Computed values

RhSi (rhodium silicide) (P21/c), uniaxial strain ε = -2.4% along [001]
functional: DFT-PBE
strain energy: 5.836 meV per atom
uniaxial stress (tension positive): -5.676 GPa

N5Ti4Zr (C2/m), uniaxial strain ε = -3% along [010]
functional: GFN1-xTB (tight binding)
strain energy: 8.490 meV per atom
uniaxial stress (tension positive): -11.20 GPa

FeB-type titanium monosilicide, uniaxial strain ε = -1.2% along [100]
functional: PET-OMat-S (machine-learned potential)
strain energy: 1.085 meV per atom
uniaxial stress (tension positive): -1.953 GPa

ε-Ag3Sn (Pmmn), +2.4% biaxial strain in the (010) plane
functional: CHGNet 0.3.0 (machine-learned potential)
strain energy: 4.187 meV per atom
mean biaxial stress (tension positive): 1.385 GPa

BiSb3Te6 (R3m), -3.6% uniaxial strain along [1-100], other dimensions held
functional: PBE+D3
strain energy: 11.15 meV per atom
uniaxial stress (tension positive): -3.062 GPa

C2Cd2Co3Ni3 (P4mm), (110) biaxial strain, ε = +1%
functional: PET-OMat-S (machine-learned potential)
strain energy: 2.043 meV per atom
mean biaxial stress (tension positive): 2.853 GPa

Mg2ScGa3O8 (Cm), +1.5% biaxial strain in the (001) plane, other dimensions held
functional: MACE-MPA-0+D3(BJ) (machine-learned potential)
strain energy: 5.209 meV per atom
mean biaxial stress (tension positive): 4.840 GPa

CdCl2 (cadmium(II) chloride) (R-3m), +1.5% biaxial (0001) strain at constant perpendicular cell length
functional: PET-OMat-S+D3(BJ) (machine-learned potential)
strain energy: 2.528 meV per atom
mean biaxial stress (tension positive): 1.035 GPa

Hf3NbN4 (R-3m), -3% biaxial strain in the (0001) plane
functional: PET-OMAD-S (machine-learned potential)
strain energy: 24.62 meV per atom
mean biaxial stress (tension positive): -11.58 GPa

BaLi2O7Ta2 (I4/mmm), under uniaxial strain of +1.5% in the [110] direction, other dimensions fixed
functional: DFT-PBEsol
strain energy: 2.388 meV per atom
uniaxial stress (tension positive): 4.672 GPa

rock-salt TiN (Fm-3m), +1.2% biaxial strain in the (001) plane
functional: GFN1-xTB (tight binding)
strain energy: 3.734 meV per atom
mean biaxial stress (tension positive): 4.299 GPa

YScAlN3 (Imm2), +3.6% biaxial strain in the (001) plane
functional: PET-MAD-S 1.6 (machine-learned potential)
strain energy: 37.87 meV per atom
mean biaxial stress (tension positive): 13.84 GPa

Mo3N8W5 (C2/m), under uniaxial strain of +2.4% in the [001] direction, other dimensions fixed
functional: MACE-MPA-0 (machine-learned potential)
strain energy: 16.69 meV per atom
uniaxial stress (tension positive): 21.75 GPa

CdHgS2 (R3m), (0001) biaxial strain, ε = -2.4%
functional: DFT-PBE
strain energy: 9.266 meV per atom
mean biaxial stress (tension positive): -2.243 GPa

FeLaO6SrTi (F-43m), uniaxial strain ε = -0.75% along [111]
functional: CHGNet 0.3.0 (machine-learned potential)
strain energy: -1.222 meV per atom
uniaxial stress (tension positive): -1.758 GPa

rhombohedral antimony triiodide, (0001) biaxial strain, ε = +2%
functional: PBE+D3(BJ)
strain energy: 2.792 meV per atom
mean biaxial stress (tension positive): 0.548 GPa

Hf3O16Ti2Zr3 (C2), (010) biaxial strain, ε = -0.5%
functional: SevenNet-l3i5 (machine-learned potential)
strain energy: 0.519 meV per atom
mean biaxial stress (tension positive): -1.513 GPa

CHf3N3Ti (P4mm), +2% biaxial (110) strain at constant perpendicular cell length
functional: MACE-MPA-0 (machine-learned potential)
strain energy: 18.04 meV per atom
mean biaxial stress (tension positive): 11.95 GPa

GeN2Si (R3m), (0001) biaxial strain, ε = -1%
functional: MACE-MPA-0+D3(BJ) (machine-learned potential)
strain energy: 2.538 meV per atom
mean biaxial stress (tension positive): -3.144 GPa

MoNbTe4 (P-6m2), under uniaxial strain of -4.5% in the [11-20] direction, other dimensions fixed
functional: rVV10
remark: doubtful
strain energy: 19.39 meV per atom

W2Mo2SeTe7 (P3m1), +3.6% shear strain between [1-100] and [0001]
functional: rev-vdW-DF2
strain energy: 1.853 meV per atom
stress in shear: 0.499 GPa

O6SnSr2Ti (P4/mmm), shear strain of +2.25% between the [001] and [100] directions
functional: DFT-PBEsol
strain energy: 1.908 meV per atom
stress in shear: 2.158 GPa

MoS2Se2W, freestanding sheet, both in-plane lattice constants changed by +0.8%
functional: DFT-PBE
strain energy: 1.783 meV per atom
average in-plane stress σ_2D (+ tensile, − compressive): 1.168 N/m

GeNiPtSi (Pmn21), uniaxial strain ε = +0.8% along [001]
functional: CHGNet 0.3.0 (machine-learned potential)
strain energy: 0.174 meV per atom
uniaxial stress (tension positive): 0.412 GPa